Compound & System & Theory & Remark & Quadrupole coupling C_Q of ⁶⁷Zn [MHz] \\
\hline
In-Zn-O in the amorphous phase (In:Zn at. ratio 1:5) & Zn atom (bonded to 5 O at 1.92 to 2.42 Å), defect-free, quenched sample 1 & LAK on r²SCAN geometries & such values missed their lab check; a learned potential made the glass & 17.0 \\